Computed values

| Formula | Space group | Case | Method | Result |
|---|---|---|---|---|
| SrIn2Sn2 | I4/mmm | - | DFT (r2SCAN) | cell volume per atom 31 Å³/atom |
| YRh4Sn3 | R-3m | 119Sn Mössbauer parameters | DFT (r2SCAN) | ⟨δ⟩ relative to CaSnO3 or SnO2 1.45 mm/s |
| Au3Zn2 | Fdd2 | - | DFT (r2SCAN) | DOS at EF with SOC 0.22 per eV per atom |
| Ac2P3N7 | C2/c | - | DFT (r2SCAN) | valence-band separation Ev1 − Ev2 0.00 eV |